Simulation summary

orthorhombic Y₆AgGa₅ (space group Cmmm, #65) | DFT (r2SCAN) | unscreened free-electron (Drude) plasma energy 2.88 eV | minimum principal-axis bare plasma energy ħω_p,min 2.76 eV | energy of the lowest plasmon mode 13.29 eV | −Re(ε)/Im(ε) at a wavelength of 633 nm 0.06 | solar absorptance of an opaque sample 42 % | T_vis of a 10 nm film 19 %